First-principles data

ScGa₃Al₂N₆ (P4̄m2, No. 115); DFT-r2SCAN; lowest ω_opt(Γ) (< 0 if imaginary) 103.3 cm⁻¹; orientation-averaged phonon thermal conductivity at 300 K 66.40 W/m-K; κ_L perpendicular to c at 300 K 84.81 W/m-K; lattice thermal conductivity κ_L along c at 300 K 29.56 W/m-K; average lattice thermal conductivity of the isotopically pure crystal at 300 K 70.07 W/m-K
Sr₂AgAuO₄ (C2/m, No. 12); DFT-HSE06; lowest ω_opt(Γ) (< 0 if imaginary) 71.68 cm⁻¹
In6PSb5 (Pmm2); DFT-PBEsol; E_f -0.1 eV/atom
InBSb₂ (P4̄m2, No. 115); DFT-HSE06; atomic volume 26 Å3/atom